First-principles data

At the r²SCAN level, Ir3Mg13 (R-3c, #167) shows a position of the reflectivity dip of 660 nm and a reflectance at the dip minimum of 50 %.
According to r²SCAN, Ba2AgZnSn2 (P-6m2) has a position of the reflectivity dip of 450 nm and a reflectance at the dip minimum of 27 %.
According to r²SCAN, NiZr2P (Amm2, #38) has a position of the reflectivity dip of 700 nm and a reflectance at the dip minimum of 49 %.
At the r²SCAN level, Zn2Rh4ZrMg (P4/mmm, #123) shows a position of the reflectivity dip of 740 nm and a reflectance at the dip minimum of 51 %.
According to r²SCAN, ZnAgPtMg (F-43m, #216) has a position of the reflectivity dip of 420 nm and a reflectance at the dip minimum of 37 %.
According to r²SCAN, Sn3Rh4YLa2 (P-4m2, #115) has a position of the reflectivity dip of 660 nm and a reflectance at the dip minimum of 46 %.
At the r²SCAN level, Al2Pd8Zr (Immm, #71) shows a position of the reflectivity dip of 540 nm and a reflectance at the dip minimum of 51 %.
According to r²SCAN, Y6PtP2Se3 (C2/m) has a position of the reflectivity dip of 560 nm and a reflectance at the dip minimum of 20 %.
According to r²SCAN, Ni2Mn3 (P4/mmm, #123) has a position of the reflectivity dip of 420 nm and a reflectance at the dip minimum of 39 %.
At the r²SCAN level, Chevrel-phase Mo6TlSe8 shows a position of the reflectivity dip of 470 nm and a reflectance at the dip minimum of 38 %.
According to r²SCAN, Au2Ba (P6/mmm, #191) has a position of the reflectivity dip of 420 nm and a reflectance at the dip minimum of 28 %.
According to r²SCAN, Ti5Zr (P-62m, #189) has a position of the reflectivity dip of 390 nm and a reflectance at the dip minimum of 53 %.
According to r²SCAN, Y6Pt13Ga4 (Im-3m) has a position of the reflectivity dip of 480 nm and a reflectance at the dip minimum of 42 %.
According to r²SCAN, Al4Pd2SrBa (Amm2, #38) has a position of the reflectivity dip of 390 nm and a reflectance at the dip minimum of 37 %.
At the r²SCAN level, La2ZnSi3 (Fmmm) shows a position of the reflectivity dip of 470 nm and a reflectance at the dip minimum of 38 %.
According to r²SCAN, Cu2RhBa (R3m, #160) has a position of the reflectivity dip of 690 nm and a reflectance at the dip minimum of 48 %.
At the r²SCAN level, CuRu2Lu3 (P4/mmm, #123) shows a position of the reflectivity dip of 600 nm and a reflectance at the dip minimum of 46 %.
At the r²SCAN level, ordered Zr2In0.5Al0.5 (C2/m, #12) shows a position of the reflectivity dip of 510 nm and a reflectance at the dip minimum of 50 %.
According to r²SCAN, ZnAg2Sr4 (R-3m, #166) has a position of the reflectivity dip of 480 nm and a reflectance at the dip minimum of 38 %.
According to r2SCAN+rVV10, BaSrPdIn (R3m) has a position of the reflectivity dip of 420 nm and a reflectance at the dip minimum of 33 %.
According to r²SCAN, TiMnNi2Pt2Al2 (P-4m2) has a position of the reflectivity dip of 650 nm and a reflectance at the dip minimum of 47 %.
At the r²SCAN level, Pd3Ba4Ge (Pmm2, #25) shows a position of the reflectivity dip of 470 nm and a reflectance at the dip minimum of 40 %.
According to r²SCAN, AuLaSrSi3 (Fmmm, #69) has a position of the reflectivity dip of 650 nm and a reflectance at the dip minimum of 41 %.
At the r²SCAN level, PdNiHf (I4mm, #107) shows a position of the reflectivity dip of 520 nm and a reflectance at the dip minimum of 36 %.
According to r²SCAN, TiHfSc (Cmcm, #63) has a position of the reflectivity dip of 700 nm and a reflectance at the dip minimum of 52 %.
According to r²SCAN, GaRh5Sc2 (Pbam, #55) has a position of the reflectivity dip of 650 nm and a reflectance at the dip minimum of 46 %.
At the r²SCAN level, ZnRuSc2 (Fm-3m, #225) shows a position of the reflectivity dip of 400 nm and a reflectance at the dip minimum of 40 %.
At the r²SCAN level, Ga3Ca7N2 (Cmmm, #65) shows a position of the reflectivity dip of 590 nm and a reflectance at the dip minimum of 35 %.
According to r²SCAN, Al4Ag2Mg3 (C2/m, #12) has a position of the reflectivity dip of 570 nm and a reflectance at the dip minimum of 72 %.
According to r²SCAN, ordered Hf0.5Zr0.5Pt3 (P4/mmm, #123) has a position of the reflectivity dip of 540 nm and a reflectance at the dip minimum of 54 %.
According to r²SCAN, Bi2NiMg6 (P-62m, #189) has a position of the reflectivity dip of 490 nm and a reflectance at the dip minimum of 60 %.
At the r²SCAN level, SnAgCu4 (F-43m, #216) shows a position of the reflectivity dip of 730 nm and a reflectance at the dip minimum of 59 %.